compound	space group	case	method	remark	result
dissociation of adsorbed cyclo[CH2CH2CH2CH2CH2CH2CHCH] into adsorbed cyclo[CH2CH2CH2CHCH2CH2CHCH] and adsorbed H on the Al/Cu-terminated η2-CuAl(001) slab (axis convention b < c < a)	-	-	r²SCAN+rVV10//rev-vdW-DF2	not checked against measurements	energy of reaction with all species adsorbed separately 0.55 eV
amorphous Ga-Zn oxide (Ga:Zn = 5:1)	-	O atom (bonded to 3 Ga; 3.06 Å from the defect) at interstitial H (charge +1; as a hydroxyl; nearest metals Ga at 2.5 Å, Ga at 2.6 Å, Ga at 3.1 Å, Ga at 3.4 Å and Ga at 3.5 Å)	r²SCAN	not checked against measurements; a learned potential made the glass; without the cell's charged background, about 0.2 eV higher per unit of positive charge; with the core hole its sign may differ	initial-state O 1s core-level shift (CLS) from the mean O binding energy in the defect-free film 0.03 eV; initial-state O 1s core-level shift (CLS) from the same atom's binding energy in the pristine structure 0.22 eV
rhombohedral LaAlO3	R-3c	H–Mg defect pair (H_i–Mg_Al), charge -2, atom: Mg with 6 O at 1.99 to 2.06 Å and 1 H at 2.09 Å, part of the defect	HSE06 ΔSCF on r²SCAN geometries	such values missed their lab check, which had only other elements; the frozen core may make Mg's shifts 10 to 20% too large	Mg 2p core-level binding energy shift relative to substitutional Mg on the Al site in charge state -1 0.05 eV
bare Ta(110) surface	-	ordered monolayer of the thiol C7H8S (R-SH → RS* + ½ H2, R = benzyl), coverage 4.35 molecules nm⁻², 2 per surface cell	BEEF-vdW on rev-vdW-DF2 geometries	not checked against measurements	substrate work function before coating 5.01 eV
amorphous SiO2 with 4.1 OH/nm²	-	band of the symmetric Si-Cl stretch of Cl bonded to Si (the higher in wavenumber of 2 such; one mode per cell) at the reacting site after the step O-H* + Si2Cl6 → O-Si(SiCl3)Cl2* + HCl (SiCl3 = trichlorosilyl), simulation cell of 1.5 nm²	r²SCAN+rVV10	one small patch, and a learned potential made the glass; the product may have lower forms	mean internuclear distance r of the bonds taking part in the stretch 2.039 Å; longitudinal interatomic force constant (Cartesian IFC) of the bond 15.4 eV/Å²
gaseous PtCl4	-	name: platinum tetrachloride	G0W0@ωB97X-D3(BJ)//ωB97X-D3(BJ)	not checked against measurements	binding energy of occupied level 7, counted from the highest, with levels of like energy grouped 12.2 eV; binding energy of occupied level 8, counted from the highest, with levels of like energy grouped 12.4 eV; binding energy of occupied level 9, counted from the highest, with levels of like energy grouped 12.7 eV; binding energy of occupied level 10, counted from the highest, with levels of like energy grouped 13.2 eV; binding energy of occupied level 11, counted from the highest, with levels of like energy grouped 13.4 eV; binding energy of occupied level 12, counted from the highest, with levels of like energy grouped 13.4 eV
gas-phase dissociation Te(tBu)Cl → TeCl + tBu	-	-	ωB97M-V//ωB97X-D3(BJ)	not checked against measurements	BDE(0 K) 2.05 eV
amorphous In-Zn mixed oxide with a molar In-to-Zn ratio of 1:5	-	Zn atom (bonded to 4 O; 3.70 Å from the defect) at an O vacancy (charge 0; the missing O was bonded to 2 In and 2 Zn; nearest metals In at 1.2 Å, Zn at 2.0 Å, In at 2.5 Å, Zn at 2.7 Å and Zn at 3.6 Å)	r²SCAN	not checked against measurements; a learned potential made the glass; with the core hole its sign may differ	initial-state Zn 1s core-level shift (CLS) from the mean Zn binding energy in the defect-free film 0.07 eV; initial-state Zn 1s core-level shift (CLS) from the same atom's binding energy in the pristine structure -0.02 eV